Sc4GaN5 (C2/m) | PET-OMat-S (machine-learned potential) | lowest zone-centre optic mode frequency (negative when imaginary) 102.0 cm⁻¹
NbCoO₄ (C2/m, no. 12), (100) facet, 5.8 Å film | BLYP | E_vac − E_VBM 6.72 eV
Sn₂SSe (Amm2, no. 38) | DFT (LDA) (remark: doubtful: the k-points may have missed a band edge, or a crossing of bands) | computed energy band gap 0.34 eV
Pt₂SSe₃, two-dimensional (2D) nanosheet | DFT (LDA) | computed energy band gap 1.33 eV
beta-zirconium monosilicide, neutral vacancy on the zirconium sublattice, 28-atom cell | DFT-PBE | DOS within ~0.4 eV of EF 0.408 states/eV per atom
W2Mo2STe7 (Pm) | PBE+D3(BJ) | DOS within ~0.4 eV of EF 0.346 states/eV per atom
SnSi₃ (P3m1, no. 156), (112̄0) facet, 4.0 Å film, hydrogen-capped | DFT-PBEsol | electron affinity (EA) 2.82 eV
Al₂PAs (R3m, no. 160), (112̄0) facet, 7.9 Å film | DFT (LDA) | E_vac − E_VBM 5.73 eV